reaction MoCp(NO)* → Mo(Cp)* + NO* on Mo(321) by optB88-vdW//rev-vdW-DF2 (remark: the same calculation in rev-vdW-DF2 missed its lab check; a lower path, on which other bonds change too, may exist) -> activation barrier from the adsorbed reactant 0.61 eV